Th2GeTe (R-3m); phonons alone in r²SCAN, at 300 K; electron MFP at 300 K from r²SCAN: 9.5 nm
YCu3Ga2 (Cmmm); phonons alone in r²SCAN, at 300 K; electron MFP at 300 K from r²SCAN: 10.2 nm
KAcNb2O6 (P4/mmm); phonons alone in r²SCAN, at 300 K; electron MFP at 300 K from r²SCAN: 7.5 nm
Sr2BeGa2Si (P-6m2); phonons alone in r²SCAN, at 300 K; electron MFP at 300 K from r²SCAN: 9.2 nm
β1-NiZn (P4/mmm); phonons alone in r²SCAN, at 300 K; electron MFP at 300 K from r²SCAN: 28.1 nm
CsRu2P2 (I4/mmm); phonons alone in r²SCAN, at 300 K; electron MFP at 300 K from r²SCAN: 11.2 nm
LiAuSb (F-43m); phonons alone in r²SCAN, at 300 K; electron MFP at 300 K from r²SCAN: 9.7 nm
NiPtInSb (P3m1); phonons alone in r²SCAN, at 300 K; electron MFP at 300 K from r²SCAN: 11.8 nm
MgRh2Tl (Fm-3m); phonons alone in r²SCAN, at 300 K; electron MFP at 300 K from r²SCAN: 26.9 nm
Li2ZnAl (F-43m); phonons alone in r²SCAN, at 300 K; electron MFP at 300 K from r²SCAN: 18.1 nm
LaPd2P2 (I4/mmm); phonons alone in r²SCAN, at 300 K; electron MFP at 300 K from r²SCAN: 6.6 nm
ZrTa2Tc2Os (Cmmm); phonons alone in r²SCAN, at 300 K; electron MFP at 300 K from r²SCAN: 42.6 nm
Sc2Rh3Zn (P-3m1); phonons alone in r²SCAN, at 300 K; electron MFP at 300 K from r²SCAN: 30.1 nm
RbIn4 (I4/mmm); phonons alone in r²SCAN, at 300 K; electron MFP at 300 K from r²SCAN: 9.9 nm
Ca2Pd3Au (R-3m); phonons alone in r²SCAN, at 300 K; electron MFP at 300 K from r²SCAN: 14.4 nm
MgPdGa (Pnma); phonons alone in r²SCAN, at 300 K; electron MFP at 300 K from r²SCAN: 11.4 nm
CeIr (Cmcm); phonons alone in r²SCAN, at 300 K; electron MFP at 300 K from r²SCAN: 7.2 nm
ScRh2Tl (Fm-3m); phonons alone in r²SCAN, at 300 K; electron MFP at 300 K from r²SCAN: 29.8 nm
HoScB4 (P6/mmm); phonons alone in r²SCAN, at 300 K; electron MFP at 300 K from r²SCAN: 10.6 nm
MnP-type nickel monosilicide; phonons alone in r²SCAN, at 300 K; electron MFP at 300 K from r²SCAN: 14.4 nm
YPd2Al3 (P6/mmm); phonons alone in r²SCAN, at 300 K; electron MFP at 300 K from r²SCAN: 10.7 nm
antiperovskite Ca3TlN; phonons alone in r²SCAN, at 300 K; electron MFP at 300 K from r²SCAN: 5.8 nm
RuOsAu3Al3 (P4mm); phonons alone in r²SCAN, at 300 K; electron MFP at 300 K from r²SCAN: 14.0 nm
SrPd2Zn2 (I4/mmm); phonons alone in r²SCAN, at 300 K; electron MFP at 300 K from r²SCAN: 16.4 nm